- ScTaNbO6 (space group P42nm): HSE06 high-frequency dielectric constant ε$_{∞}$ 5.00, refractive index n 2.24, birefringence Δn 0.121, sub-gap reflectivity R 0.146, electronic polarisability 14.6 Å³ per formula unit
- VYF$_{6}$ (space group Fm$\bar{3}$m, No. 225): r2SCAN+U and HSE06 (remark: has imaginary modes) high-frequency dielectric constant ε$_{∞}$ 2.02, ionic permittivity 3.42, refractive index n 1.42, birefringence Δn 0.000, sub-gap reflectivity R 0.030, electronic polarisability 8.39 Å³ per formula unit
- RhSc$_{3}$S$_{6}$ (space group R$\bar{3}$, No. 148): r²SCAN high-frequency dielectric constant ε$_{∞}$ 11.2, ionic permittivity 8.92, refractive index n 3.34, birefringence Δn 0.260, sub-gap reflectivity R 0.291, electronic polarisability 36.5 Å³ per formula unit
- LaLuO3 (space group R-3): HSE06 high-frequency dielectric constant ε$_{∞}$ 3.87, refractive index n 1.97, birefringence Δn 0.043, sub-gap reflectivity R 0.106, electronic polarisability 9.04 Å³ per formula unit
- TaTiScO$_{6}$ (space group P4$_{2}$nm, No. 102): HSE06 high-frequency dielectric constant ε$_{∞}$ 4.95, refractive index n 2.22, birefringence Δn 0.121, sub-gap reflectivity R 0.144, electronic polarisability 13.8 Å³ per formula unit
- SrBa$_{3}$Si$_{8}$O$_{8}$N$_{8}$ (space group P1, No. 1): HSE06 high-frequency dielectric constant ε$_{∞}$ 3.34, refractive index n 1.83, birefringence Δn 0.060, sub-gap reflectivity R 0.086, electronic polarisability 39.6 Å³ per formula unit
- Sr2GeS4 (space group Ama2): HSE06 high-frequency dielectric constant ε$_{∞}$ 4.53, refractive index n 2.13, birefringence Δn 0.067, sub-gap reflectivity R 0.130, electronic polarisability 22.9 Å³ per formula unit
- KZnAs (space group P-6m2): r2SCAN and r2SCAN+rVV10 high-frequency dielectric constant ε$_{∞}$ 8.24, ionic permittivity 3.30, refractive index n 2.87, birefringence Δn 1.200, sub-gap reflectivity R 0.234, electronic polarisability 13.1 Å³ per formula unit
- Pb$_{3}$O$_{6}$S (space group Cmcm, No. 63): r2SCAN and r2SCAN+rVV10 (remark: has imaginary modes) high-frequency dielectric constant ε$_{∞}$ 3.93, refractive index n 1.98, birefringence Δn 0.071, sub-gap reflectivity R 0.108, electronic polarisability 20.6 Å³ per formula unit, highest polar LO phonon frequency 1167 cm-1
- ZnCuF$_{5}$ (space group P2$_{1}$/c, No. 14): r2SCAN and HSE06 high-frequency dielectric constant ε$_{∞}$ 3.21, ionic permittivity 5.83, refractive index n 1.79, birefringence Δn 0.060, sub-gap reflectivity R 0.080, electronic polarisability 8.16 Å³ per formula unit
- InCa$_{3}$Na$_{3}$P$_{4}$ (space group P6$_{3}$mc, No. 186): r²SCAN high-frequency dielectric constant ε$_{∞}$ 6.59, ionic permittivity 8.27, refractive index n 2.57, birefringence Δn 0.134, sub-gap reflectivity R 0.193, electronic polarisability 41.8 Å³ per formula unit
- Fe$_{8}$MnZn$_{3}$O$_{16}$ (space group P$\bar{4}$m2, No. 115): HSE06 high-frequency dielectric constant ε$_{∞}$ 4.90, refractive index n 2.21, birefringence Δn 0.012, sub-gap reflectivity R 0.143, electronic polarisability 41.0 Å³ per formula unit
- WZrMn$_{2}$O$_{8}$ (space group Cmmm, No. 65): r2SCAN+U and HSE06 high-frequency dielectric constant ε$_{∞}$ 5.19, ionic permittivity 23.5, refractive index n 2.28, birefringence Δn 0.446, sub-gap reflectivity R 0.152, electronic polarisability 19.3 Å³ per formula unit
- MnCo$_{3}$Te$_{4}$ (space group P$\bar{4}$3m, No. 215): HSE06 high-frequency dielectric constant ε$_{∞}$ 8.33, refractive index n 2.89, birefringence Δn 0.000, sub-gap reflectivity R 0.236, electronic polarisability 35.5 Å³ per formula unit
- BiTa3(PO4)6 (space group R3): HSE06 high-frequency dielectric constant ε$_{∞}$ 3.00, refractive index n 1.73, birefringence Δn 0.026, sub-gap reflectivity R 0.072, electronic polarisability 47.3 Å³ per formula unit
- LiOH·H$_{2}$O (space group C2/m, No. 12): r2SCAN and r2SCAN+rVV10 high-frequency dielectric constant ε$_{∞}$ 2.26, ionic permittivity 2.33, refractive index n 1.50, birefringence Δn 0.075, sub-gap reflectivity R 0.041, electronic polarisability 3.11 Å³ per formula unit; vs observed: refractive index 1.46 (monoclinic, at 589 nm, least principal value, 298 K)
- CdMgS$_{2}$ (space group R3m, No. 160): HSE06 high-frequency dielectric constant ε$_{∞}$ 4.40, refractive index n 2.10, birefringence Δn 0.007, sub-gap reflectivity R 0.126, electronic polarisability 12.2 Å³ per formula unit
- Cr$_{2}$CaO$_{7}$ (space group P2$_{1}$, No. 4): HSE06 high-frequency dielectric constant ε$_{∞}$ 2.80, refractive index n 1.67, birefringence Δn 0.132, sub-gap reflectivity R 0.064, electronic polarisability 15.3 Å³ per formula unit
- Ti$_{2}$ZnSrO$_{6}$ (space group C2/c, No. 15): r²SCAN high-frequency dielectric constant ε$_{∞}$ 3.74, ionic permittivity 8.76, refractive index n 1.93, birefringence Δn 0.058, sub-gap reflectivity R 0.101, electronic polarisability 16.5 Å³ per formula unit
- Ga4AsP3 (space group P-43m): HSE06 high-frequency dielectric constant ε$_{∞}$ 9.32, refractive index n 3.05, birefringence Δn 0.000, sub-gap reflectivity R 0.257, electronic polarisability 29.3 Å³ per formula unit
- Ga$_{2}$SrO$_{4}$ (space group Ama2, No. 40): r²SCAN (remark: has imaginary modes) high-frequency dielectric constant ε$_{∞}$ 3.15, refractive index n 1.77, birefringence Δn 0.032, sub-gap reflectivity R 0.078, electronic polarisability 10.2 Å³ per formula unit, highest polar LO phonon frequency 793 cm-1
- Rb$_{2}$S$_{2}$ (space group Immm, No. 71): HSE06 high-frequency dielectric constant ε$_{∞}$ 2.72, refractive index n 1.65, birefringence Δn 0.098, sub-gap reflectivity R 0.060, electronic polarisability 12.6 Å³ per formula unit
- VMgBaF$_{6}$ (space group P$\bar{3}$1c, No. 163): HSE06 high-frequency dielectric constant ε$_{∞}$ 2.07, refractive index n 1.44, birefringence Δn 0.004, sub-gap reflectivity R 0.032, electronic polarisability 8.83 Å³ per formula unit
- Al$_{2}$ZnGeN$_{4}$ (space group I$\bar{4}$2m, No. 121): r²SCAN high-frequency dielectric constant ε$_{∞}$ 4.86, ionic permittivity 3.97, refractive index n 2.20, birefringence Δn 0.003, sub-gap reflectivity R 0.141, electronic polarisability 11.7 Å³ per formula unit